{"compound": "polar orthorhombic (Pca21) ZrO2 with Ca on 3.12% of the cation sites and compensating vacancies on 1.56% of the O sites", "system": "ε = -3% (biaxial), (001) film, Zr31CaO63 SQS supercell, uniform P reversal along the tetragonal-mediated path", "method": "PBEsol", "remark": "not checked against measurements", "barrier height for polarization switching [meV per formula unit]": 34.3, "energy of the switched state referenced to the as-built state, dopants staying on the same sites [meV per formula unit]": 19.1, "½ΔP on switching, c-axis component [μC cm⁻²]": 57.9}